Computed values

With r2SCAN meta-GGA, we obtain for YBeZn4 in #187 a heat of formation of -0.3 eV/atom.

Calculations on CaMo3P in P-3m1 with r2SCAN meta-GGA yield a heat of formation of -0.5 eV/atom.